* Mg5Rh6Te (010) (space group Cmmm, No. 65), d_slab = 6.6 Å: GGA-PBEsol surface energy γ 1.77 J/m²
* Ta3Mo4Cr (110) (space group P4/mmm, No. 123), d_slab = 6.7 Å: HSE (remark: doubtful: it includes the strain energy of another functional's geometry) surface energy γ 3.17 J/m²